Simulation summary

Q: What does B2GP-PLYP-D3(BJ)//ωB97X-D3(BJ) give for the formation of the TaCl⁺/OH⁻ ion pair in electron collisions with free TaCl(OH) molecules (remark: not checked against measurements; a ground state's spin is unsure)?
A: The thermodynamic energy threshold E_thr at 0 K is 11.36 eV.

Task: estimate the PBEsol on rescaled r²SCAN geometries result for H bound to the Ta vacancy in Al1 C1 Ta2 (No. 194) (H next to 1 Al and 2 Ta) (remark: not checked against measurements).
Answer: binding energy of interstitial hydrogen to the vacancy excluding ZPE (positive for attraction) 0.34 eV and H–vacancy binding energy (relative to interstitial H, positive for attraction, with r2SCAN ZPE correction) 0.28 eV

Q: What does r²SCAN+rVV10 give for rock salt Al0.83Sc0.17N with Y on 12.5% of the cation sites (stress-free, one quasi-random Al34Sc8Y6N48 cell)?
A: The effective coordination number of N is 5.4 and the average first-shell bond length of N is 2.093 Å.

Q: What does binary-encounter-Bethe (BEB) theory on Hartree-Fock orbitals with an ωB97M-V threshold give for gaseous WI3 (name: tungsten triiodide) (remark: not checked against measurements; Hartree-Fock's electronic state may differ from DFT's)?
A: The total electron impact ionisation cross-section at 50 eV is 20.0 Å², the total electron impact ionisation cross-section at 70 eV is 19.7 Å², the total electron impact ionisation cross-section at 100 eV is 18.2 Å², the total electron impact ionisation cross-section at 200 eV is 13.4 Å², the total electron impact ionisation cross-section at 500 eV is 7.41 Å² and the total electron impact ionisation cross-section at 1000 eV is 4.39 Å².

Task: estimate the TASK result for an N vacancy near the interface of SiO2 on Si3N4 (3.1 Å into the amorphous Si3N4 from interface 1, at a site bonded to 3 Si) (remark: one site in one model; not converged with the cell's size; the same calculation in HSE06 missed its lab check).
Answer: (-1/-3) charge transition level above the VBM of amorphous Si3N4 3.09 eV

Q: What does rev-vdW-DF2 give for CH3OH* + F* → CH3O* + HF* on Rh(111) (remark: this method missed its lab check; a lower minimum lies just before the saddle)?
A: The Ea relative to separately adsorbed reactants is 0.09 eV.

Q: What does optB88-vdW//rev-vdW-DF2 give for CH3CC* → CH2CC* + H* on the Si-terminated NiSi2(111) surface (remark: not checked against measurements)?
A: The reaction energy with each species adsorbed separately is 0.20 eV.

Task: estimate the r²SCAN+rVV10 result for the band of the wag of NH2 bonded to Si (mixed with the Si-N stretch of NH2 bonded to Si; 2 modes per cell) at the reacting site after the step N-H* + HfCl4 → N-HfCl3* + HCl on 2×1-reconstructed (100) face of silicon with each row consisting of identically oriented NH2–Si–Si–H dimers (1.2 nm² cell) (remark: the product may have lower forms).
Answer: share of the assigned vibration in the band 59 %